Computed values

amorphous Ta4N5 with one Ta atom replaced by Pt, mean over sites by RPBE on r2SCAN geometries (remark: not checked against measurements; a learned potential made the glass) → substitution energy (against bulk Pt and bulk Ta) 1.96 eV